Relaxed structures from a DFT study of interstitial H near the interface of HfO2 on GaN(0001)

They can include metastable forms and reference structures, such as a clean host or a free molecule. Learned potentials proposed many of the starting structures, and made any amorphous part.

A periodic cell (Ga150H9Hf72N150O146, net moment 1 μB), relaxed in HSE06:
527
Lattice="11.037 11.47 0 -11.92 11.47 0 0.3635 -0.1144 23.3649" pbc="T T T"
N -2.502 2.624 0.053
N -6.579 6.372 0.116
N 1.855 7.05 0.145
N -1.234 7.882 0.106
N -10.481 10.258 0.108
N 0.992 10.256 0.113
N -5.195 11.882 0.09
N 6.276 11.899 0.084
N -2.954 14.077 0.094
N -6.112 14.825 0.09
N 5.343 14.843 0.087
N 2.131 15.442 0.12
N -0.93 16.196 0.146
N 1.399 18.494 0.142
N -1.669 19.353 0.089
N 0.579 1.585 0.184
N 2.633 3.93 0.193
N 4.912 6.395 0.166
N -4.48 8.629 0.212
N 7.001 8.64 0.209
N -7.307 9.333 0.218
N 4.175 9.361 0.233
N 0.131 13.069 0.195
N -0.407 4.792 0.294
N -3.45 5.634 0.271
N -2.144 10.932 0.331
N 9.334 10.931 0.324
N -3.902 17.108 0.275
N -8.232 12.425 0.396
N 3.23 12.452 0.376
Ga 0.573 8.425 0.706
Ga -2.669 9.093 0.733
Ga -7.499 16.027 0.73
Ga 3.934 16.034 0.729
Ga 0.116 19.899 0.696
Ga -3.104 20.551 0.725
Ga -0.72 2.888 0.791
Ga -3.927 3.79 0.781
Ga -5.638 10.074 0.845
Ga -8.673 10.584 0.773
Ga 2.798 10.599 0.77
Ga -3.434 12.323 0.785
Ga 8.046 12.322 0.764
Ga -1.183 14.39 0.826
Ga -4.358 15.256 0.784
Ga 0.826 16.733 0.804
Ga -2.077 17.582 0.816
Ga 1.449 5.3 0.857
Ga -1.663 6.161 0.86
Ga -4.849 6.858 0.945
Ga 3.557 7.619 0.897
Ga 5.85 10.078 0.85
Ga -6.514 13.089 0.889
Ga 4.952 13.097 0.886
Ga -9.647 13.653 0.915
Ga 1.807 13.669 0.908
Ga 3.12 19.07 0.888
Ga -11.813 11.383 0.992
Ga -0.333 11.394 0.991
Ga -5.276 18.337 0.958
N -3.892 3.816 2.748
N 0.521 8.393 2.715
N -2.591 9.136 2.73
N 8.039 12.244 2.736
N -7.45 16.044 2.74
N 4.01 16.043 2.724
N 0.078 19.865 2.703
N -3.03 20.611 2.725
N -0.785 3.02 2.758
N 1.397 5.325 2.808
N -1.689 6.102 2.79
N -4.804 6.852 2.849
N 3.591 7.628 2.831
N -5.646 9.973 2.801
N 5.839 9.983 2.805
N -8.743 10.659 2.767
N 2.735 10.67 2.764
N -3.444 12.234 2.755
N -6.53 13.009 2.821
N 4.945 13.013 2.812
N 1.834 13.729 2.841
N -1.233 14.477 2.797
N -4.331 15.287 2.761
N 0.924 16.789 2.766
N -2.132 17.575 2.775
N 3.144 19.086 2.817
N -0.368 11.417 2.887
N -9.643 13.717 2.856
N -5.239 18.332 2.862
N -0.809 22.889 2.886
Ga -2.559 2.542 3.401
Ga 2.727 4.048 3.42
Ga -0.365 4.808 3.415
Ga -3.451 5.588 3.434
Ga 4.902 6.337 3.433
Ga 1.816 7.119 3.421
Ga -1.243 7.903 3.393
Ga -4.343 8.665 3.414
Ga 7.141 8.669 3.417
Ga -7.414 9.413 3.406
Ga 4.068 9.424 3.407
Ga -10.491 10.139 3.427
Ga 0.988 10.142 3.428
Ga -2.164 10.916 3.414
Ga 9.315 10.917 3.407
Ga -5.198 11.74 3.433
Ga 6.285 11.749 3.428
Ga -8.3 12.44 3.416
Ga 3.174 12.449 3.413
Ga -3.009 14.007 3.412
Ga -6.105 14.804 3.405
Ga 5.364 14.807 3.397
Ga 2.26 15.531 3.407
Ga -0.829 16.276 3.413
Ga -3.888 17.06 3.431
Ga 4.453 17.803 3.43
Ga 1.361 18.577 3.397
Ga -1.689 19.367 3.379
Ga 0.512 1.753 3.462
Ga 0.068 13.22 3.467
N 0.501 1.764 5.403
N -2.567 2.531 5.365
N 2.72 4.061 5.379
N -0.377 4.818 5.376
N -3.457 5.593 5.382
N 4.92 6.356 5.383
N 1.823 7.117 5.381
N -1.255 7.886 5.36
N -4.34 8.646 5.37
N 7.141 8.651 5.373
N -7.424 9.401 5.364
N 4.056 9.409 5.367
N 0.96 10.16 5.384
N -2.147 10.925 5.369
N 9.331 10.929 5.363
N -5.208 11.706 5.376
N 6.273 11.714 5.37
N -8.308 12.455 5.368
N 3.169 12.461 5.363
N 0.063 13.232 5.407
N -3.012 13.997 5.378
N -6.103 14.779 5.361
N 5.374 14.783 5.35
N 2.272 15.536 5.366
N -0.822 16.29 5.378
N -3.898 17.064 5.385
N 4.477 17.823 5.376
N 1.378 18.583 5.363
N -1.697 19.358 5.352
N 0.518 21.629 5.381
Ga 2.284 2.265 5.984
Ga -0.811 3.044 6.036
Ga 4.488 4.573 5.997
Ga 1.389 5.331 6.01
Ga -1.689 6.105 6.013
Ga -4.793 6.87 6.008
Ga 6.688 6.872 6.008
Ga 3.594 7.632 6.003
Ga 0.501 8.384 6.024
Ga -2.581 9.15 6.024
Ga 8.9 9.152 6.021
Ga -5.664 9.918 6.001
Ga 5.818 9.925 5.999
Ga -8.749 10.671 5.998
Ga 2.73 10.676 5.997
Ga -0.378 11.437 5.997
Ga 11.1 11.437 5.995
Ga -3.45 12.208 6.015
Ga 8.032 12.212 6.011
Ga -6.539 12.98 5.973
Ga 4.94 12.984 5.968
Ga 1.841 13.74 5.982
Ga -1.254 14.514 6.033
Ga -4.335 15.276 5.999
Ga 7.143 15.274 5.995
Ga 4.041 16.043 5.992
Ga 0.94 16.804 6.008
Ga -2.133 17.578 6.011
Ga 3.146 19.097 5.998
Ga 0.058 19.852 6.016
N 2.282 2.268 7.93
N 4.493 4.572 7.94
N 5.808 9.915 7.949
N -8.758 10.674 7.945
N 2.72 10.678 7.944
N 11.098 11.453 7.949
N -6.531 12.965 7.914
N 4.947 12.967 7.908
N 1.841 13.741 7.927
N 7.149 15.269 7.946
N 4.051 16.042 7.935
N -0.805 3.048 8.008
N 1.384 5.332 7.979
N -1.698 6.102 7.976
N -4.798 6.873 7.969
N 6.681 6.876 7.971
N 3.584 7.628 7.965
N 0.488 8.383 7.98
N -2.583 9.155 7.981
N 8.898 9.158 7.98
N -5.672 9.909 7.95
N -0.381 11.454 7.951
N -3.449 12.195 7.968
N 8.031 12.197 7.964
N -1.247 14.519 8.007
N -4.33 15.271 7.952
N 0.941 16.805 7.976
N -2.14 17.575 7.976
N 3.14 19.095 7.96
N 0.048 19.853 7.975
Ga 2.732 4.047 8.546
Ga -8.298 12.469 8.534
Ga 3.181 12.473 8.531
Ga -6.109 14.745 8.535
Ga 5.371 14.746 8.532
Ga 2.288 15.52 8.543
Ga 0.535 1.749 8.594
Ga -0.38 4.846 8.64
Ga -3.472 5.594 8.585
Ga 4.91 6.356 8.595
Ga 1.823 7.12 8.605
Ga -1.281 7.881 8.646
Ga -4.35 8.661 8.633
Ga 7.131 8.664 8.629
Ga -7.431 9.407 8.594
Ga 4.049 9.411 8.591
Ga 0.944 10.183 8.562
Ga -2.123 10.928 8.636
Ga 9.357 10.93 8.637
Ga -5.225 11.685 8.582
Ga 6.255 11.689 8.58
Ga 0.093 13.222 8.59
Ga -3.026 13.976 8.582
Ga 8.454 13.976 8.584
Ga -0.824 16.319 8.638
Ga -3.913 17.067 8.585
Ga 4.467 17.826 8.593
Ga 1.38 18.592 8.605
Ga -1.72 19.353 8.646
Ga 0.501 21.652 8.562
N 2.762 4.035 10.483
N -3.499 5.586 10.536
N -7.448 9.414 10.549
N 4.031 9.417 10.545
N 0.936 10.195 10.496
N -5.218 11.669 10.526
N 6.26 11.674 10.525
N -8.277 12.476 10.457
N 3.201 12.481 10.454
N -6.105 14.726 10.462
N 5.376 14.727 10.458
N 2.319 15.509 10.479
N -3.94 17.058 10.536
N 0.493 21.665 10.497
N 0.565 1.761 10.568
N 4.878 6.355 10.561
N 1.797 7.115 10.588
N -1.291 7.878 10.604
N -4.363 8.674 10.585
N 7.116 8.678 10.582
N -2.1 10.935 10.6
N 9.379 10.937 10.602
N 0.122 13.236 10.564
N -3.03 13.954 10.553
N 8.45 13.953 10.554
N -0.818 16.328 10.65
N 4.437 17.825 10.558
N 1.356 18.588 10.587
N -1.731 19.351 10.606
N -0.374 4.853 10.652
Ga 2.369 2.264 11.123
Ga -0.806 3.024 11.072
Ga 4.523 4.527 11.119
Ga 1.468 5.278 11.134
Ga -4.812 6.892 11.143
Ga 6.667 6.895 11.136
Ga 0.469 8.447 11.117
Ga -8.772 10.716 11.078
Ga 2.708 10.72 11.071
Ga 1.926 13.738 11.119
Ga -1.249 14.499 11.067
Ga -4.372 15.256 11.054
Ga 7.109 15.253 11.058
Ga 4.082 15.998 11.111
Ga 1.023 16.752 11.13
Ga 0.028 19.919 11.124
Ga 3.563 7.657 11.185
Ga -0.34 11.45 11.243
Ga -3.478 12.14 11.162
Ga 8.001 12.139 11.167
Ga -6.524 12.959 11.15
Ga 4.954 12.963 11.152
Ga 3.122 19.125 11.189
Ga -1.776 6.118 11.299
Ga -2.6 9.159 11.336
Ga 8.878 9.161 11.336
Ga -5.706 9.938 11.263
Ga 5.772 9.942 11.257
Ga 11.139 11.446 11.255
Ga -2.22 17.594 11.305
O -0.89 2.778 12.92
H -2.627 9.251 12.892
H 8.851 9.252 12.891
O -8.982 11.023 12.86
O 2.496 11.034 12.852
O -6.551 12.741 12.95
O -1.334 14.263 12.917
O 7.075 15.148 12.929
O -4.412 15.156 12.924
O -7.135 15.697 12.948
O 4.345 15.692 12.937
O 1.603 16.742 12.945
O 2.497 2.38 13.014
O 2.055 5.273 12.95
O -5.078 6.889 12.984
O 6.404 6.897 12.977
O 0.63 8.62 12.993
O 4.916 12.75 12.952
O 2.052 13.862 13.014
O 0.192 20.095 12.999
O 0.331 0.073 13.127
O -2.21 6.225 13.075
O 3.381 7.874 13.068
O -5.83 9.919 13.123
O 5.639 9.926 13.117
O -0.11 11.554 13.113
O -3.618 12.085 13.085
O 7.858 12.077 13.09
O -2.66 17.714 13.08
O 2.945 19.333 13.073
Hf 1.532 7.04 13.894
Hf -3.114 13.941 13.901
Hf 8.372 13.932 13.913
Hf 1.086 18.515 13.905
Hf 0.692 1.929 13.981
Hf 0.239 13.405 13.976
Hf -5.06 5.092 14.078
Hf -5.499 16.574 14.082
Hf -6.348 8.033 14.181
Hf 5.14 8.048 14.157
Hf -7.999 12.293 14.15
Hf 3.464 12.31 14.15
Hf -10.247 10.2 14.342
Hf 1.224 10.211 14.312
Hf 2.885 15.816 14.327
Hf 3.338 4.343 14.351
O 4.689 6.052 14.602
Hf -4.602 11.082 14.605
Hf 6.87 11.085 14.617
O 4.249 17.501 14.607
O -0.04 5.999 14.708
O -0.49 17.466 14.699
Hf -2.056 6.168 15.012
O -4.676 9.006 14.984
O 6.806 9.009 14.972
Hf -2.502 17.656 15.019
O -2.483 4.074 15.074
O -10.039 12.276 15.146
O 1.42 12.285 15.145
O -2.93 15.568 15.053
O 1.456 3.43 15.165
O -8.383 10.453 15.153
O 3.069 10.471 15.156
O 1.034 14.887 15.188
O -1.025 1.822 15.363
O 2.405 5.914 15.448
O -1.462 13.291 15.351
O -7.95 13.995 15.434
O 3.514 14.007 15.443
O 1.966 17.374 15.434
O -4.053 6.264 15.549
O 1.458 8.292 15.475
O -6.339 11.859 15.528
O 5.11 11.871 15.531
O -4.165 13.193 15.518
O 7.294 13.162 15.511
O 1.019 19.75 15.488
O -4.501 17.766 15.561
O -0.164 10.164 15.771
O -5.92 15.566 15.763
O 5.567 15.553 15.77
O -0.59 21.621 15.812
O -2.94 10.733 15.854
O 8.529 10.72 15.858
O -7.201 8.374 16.108
O 4.297 8.414 16.086
O -1.797 7.934 16.215
O -2.254 19.409 16.247
Hf 0.698 4.949 16.343
Hf 0.236 16.413 16.334
Hf -3.633 8.882 16.654
Hf 7.81 8.855 16.661
Hf 10.247 11.632 16.654
Hf -1.206 11.651 16.672
Hf -5.924 13.698 16.709
Hf 5.548 13.691 16.692
Hf -7.265 10.39 16.841
Hf 4.178 10.422 16.844
Hf -2.119 3.119 16.936
O -1.523 5.253 16.875
Hf -2.573 14.603 16.9
O -1.946 16.723 16.872
Hf 3.006 7.182 16.972
Hf -9.383 13.636 17.021
Hf 2.056 13.687 17.02
Hf 2.519 18.607 17.005
Hf 0.005 8.599 17.124
O -5.239 10.164 17.145
O 6.22 10.185 17.127
Hf -0.459 20.055 17.2
O 2.402 4.265 17.348
O 4.582 5.835 17.283
O 4.193 17.323 17.313
Hf -4.818 5.441 17.406
O 1.954 15.808 17.378
Hf -5.313 16.932 17.409
O 0.823 1.197 17.519
O 0.675 6.602 17.534
O 0.274 18.062 17.501
O -0.104 3.617 17.639
O 0.397 12.645 17.558
O -4.405 14.937 17.577
O 7.073 14.902 17.575
O -0.543 15.02 17.568
O -8.356 11.962 17.667
O 3.077 11.993 17.691
O -4.535 7.473 17.863
O 6.859 7.507 17.889
O 2.022 8.912 17.863
O 1.577 20.358 17.889
O -2.128 12.896 18.034
O 9.371 12.874 18.04
O -7.491 14.317 18.089
O 3.961 14.305 18.077
O -0.868 10.163 18.174
O -1.31 21.689 18.205
O -5.842 12.377 18.336
O 5.616 12.379 18.345
O -3.298 9.575 18.671
O 8.161 9.582 18.674
Hf 3.708 4.751 18.825
O -7.069 9.804 18.826
O 4.391 9.815 18.819
Hf 3.355 16.206 18.798
O -3.533 17.303 18.832
Hf -1.109 5.585 18.854
O -3.086 5.736 18.879
Hf -1.574 17.123 18.865
O 3.171 6.845 19.032
O 2.617 18.192 19.075
O -1.449 19.142 19.114
Hf 0.111 2.236 19.166
O -1.224 7.581 19.19
Hf -5.131 10.57 19.177
Hf 6.332 10.565 19.16
Hf -0.403 13.72 19.184
O -6.104 16.349 19.225
O 5.399 16.309 19.241
O 2.244 2.433 19.29
O 1.71 14.151 19.338
O -1.513 3.605 19.556
Hf 3.815 12.647 19.602
Hf -7.658 12.665 19.6
O -1.84 15.206 19.619
Hf -3.564 7.584 19.674
Hf -8.64 8.949 19.725
Hf 2.853 8.902 19.713
Hf -4.078 19.084 19.719
Hf -1.857 10.469 19.946
Hf 9.616 10.516 19.947
O 1.816 4.93 20.058
O -9.159 10.754 20.332
O -0.544 12.021 20.309
O -0.152 0.656 20.412
O -5.057 8.89 20.415
O 6.373 8.911 20.443
O 2.305 10.687 20.357
O -3.585 11.626 20.427
O 7.849 11.639 20.425
O -6.237 11.532 20.731
O 5.193 11.52 20.722
O -6.375 13.974 20.671
O 5.014 13.977 20.702
O 0.947 16.561 20.742
O 1.246 7.763 20.765
O 0.899 19.369 20.863
O 4.021 4.704 21.042
O -2.489 8.754 21.026
O 3.467 16.185 20.966
O -2.9 20.232 20.969
O -1.246 5.748 21.124
O -7.488 7.929 21.136
Hf -5.763 15.886 21.104
Hf 5.636 15.894 21.146
O -1.838 17.377 21.066
O -4.578 6.441 21.182
O 3.927 7.912 21.219
O -0.322 9.834 21.222
O 7.398 14.81 21.224
O -5.046 17.937 21.187
O -0.769 21.368 21.21
O 0.245 3.079 21.272
Hf 2.572 6.379 21.326
Hf -0.703 7.832 21.308
O -0.264 14.311 21.278
O -3.973 14.857 21.262
Hf -1.097 19.33 21.282
Hf 2.244 3.407 21.418
O 2.472 12.924 21.355
O -8.959 12.96 21.429
Hf 2.183 17.918 21.425
Hf -1.654 3.797 21.527
Hf -4.86 12.802 21.491
Hf 6.551 12.778 21.485
Hf 1.674 14.798 21.46
Hf -10.475 11.446 21.633
Hf 0.984 11.398 21.612
Hf -1.94 15.392 21.66
Hf -5.692 8.017 22.053
Hf 5.736 8.006 22.091
H -3.203 5.764 22.649
H 0.225 4.855 22.686
H -1.684 10.816 22.686
H 9.819 10.804 22.681
H -7.937 12.429 22.745
H 3.529 12.441 22.725
H -3.658 17.231 22.652
